Computed values

PBEsol run on CuAu2Sr(10-10) slab [R-3m, #166], 10.2 Å film finished: surface formation energy = 1.02 J m⁻²
r²SCAN run on Ca2SrTe3(010) slab [Immm, #71], 9.6 Å film finished: surface formation energy = 0.34 J m⁻²
HSE06 run on CuCo2Ti2(100) slab [P4/mbm, #127], 6.7 Å film (remark: doubtful: it includes the strain energy of another functional's geometry) finished: surface formation energy = 2.35 J m⁻²
HSEsol+SOC run on β-NaFeO2-type cadmium germanium nitride(010) slab, 6.9 Å film (remark: doubtful: it includes the strain energy of another functional's geometry) finished: surface formation energy = 1.67 J m⁻²